Calculations on Cu3Ge in P63/mmc with DFT (r2SCAN) yield a volume per atom of 12.4 Å3/atom.

With r²SCAN+rVV10, we obtain for the Na2LuBiTe4(10-1) surface in P2/c a surface energy per unit area of 0.38 J/m².

Calculations on KBiWMoO8 in I-4 with r²SCAN+rVV10 yield a formation energy per atom of -2.13 eV per atom.

Calculations on Mo2SiSe2S4 in P21/c with DFT (r2SCAN) yield a formation energy per atom of -0.81 eV per atom.

Calculations on BeSiN2 in Pna21 with DFT (r2SCAN) yield a K0 of 229 GPa.

With DFT (r2SCAN), we obtain for NbPd2Pt in I4/mmm a modulus of elasticity in shear of 93 GPa and an elastic modulus of 247 GPa.

With DFT (LDA), we obtain for BaSc4Ru2Sn in Cmcm (compare: mixture) a volume in the local-density approximation of 22.17 Å3/atom and a formation energy in the local density approximation of -0.580 eV per atom.

With r²SCAN+rVV10, we obtain for ordered In2Se1.5S1.5 in P3m1 a volume per atom of 25.7 Å3/atom.